TaTiVN3 (P-6) by DFT-r2SCAN -> volume per atom 10 Å3/atom